formula  space group  system  functional  remark  result
ZrNbO4F  Cc  -  DFT-HSE06  -  calculated energy band gap 4.6 eV
Bi15Mg32NbO72  P3  -  DFT-r2SCAN  -  crystal density 6.24 g/cc; decomposition energy (negative if stable) 1 meV per atom; energy of cohesion 4.60 eV per atom
MnMo2S4  C2/m  -  r2SCAN+rVV10  -  net spin moment 0.0 μB/atom
Mg3Rh5B2  P4/mbm  -  DFT-r2SCAN  -  ΔEf -0.6 eV per atom
Cs8K8Pb15AuCl48  P1  -  r2SCAN+rVV10  the magnetic order is undecided  site magnetic moment (max.) 0.43 μ_B; volume magnetization μ0M 0.00 T; E(lowest non-FM order) − E(FM) -1 meV per magnetic atom
BiNi2Te2  P63/mmc  -  r2SCAN+rVV10  -  incompressibility 50 GPa
La2NiP  Cmcm  -  DFT-r2SCAN  -  crystal density 5.78 g/cc; decomposition energy (negative if stable) 37 meV per atom; energy of cohesion 4.98 eV per atom; electronic DOS g(EF) 0.57 per eV per atom
Cd4BeTe5  I-4  (132) surface  r2SCAN+rVV10  -  semilocal EA 3.94 eV; VBM depth below vacuum (semi-local functional) 5.52 eV